First-principles data

According to hybrid DFT (HSE06), an N dangling bond (backed by two Si) with S in place of the N near the interface of Si3N4 on the polar faces of GaN (amorphous Si3N4 on GaN(0001) (Ga face), interface no. 1, 2.7 Å from the interface into the Si3N4) (remark: one site in one model; not checked against measurements) has a passivation reaction energy (negative if exothermic) exchanging atoms with orthorhombic S8 and N2 molecules (Fermi level at mid-gap of GaN) of 0.30 eV.